DFT results

- B1 MgO: PBEsol static k value 10.0; vs experiment: static permittivity 9.64
- SnSSe in Imma, (110) surface, 10.6 Å film: HSE06@PBE calculated lowest direct bandgap 1.364 eV
- O4 Si1 Sn1 in P2₁, no. 4, (100) face, 4.6 Å film: PBE E_vac − E_CBM 5.29 eV
- S3 Sb2 in C2/m, no. 12, 2D sheet, 1 layer: PET-OMAD-S+D3(BJ) (machine-learned potential) heat of formation -0.28 eV atom⁻¹
- δ-WN in P-6m2, C substituting for N, 1 in 18: LAK DOS near EF (about ±0.4 eV) 0.481 states/eV per atom
- CoAl3 in P4/mmm: PBE unit cell dimension a 2.754 Å, c 7.480 Å
- In, (111) film, about 8 Å thick, with Nb for the outermost In: PBE average nearest-neighbor distance ⟨dNN⟩ 2.943 Å, distance between the outermost atomic planes 5.436 Å, substituent–host nearest-neighbor distance in the film 2.718 Å
- Hg2 S2 Se1 Zn1 in P3m1, no. 156, (112̄0) face, 6.2 Å film: HSE06 calculated lowest direct bandgap 1.997 eV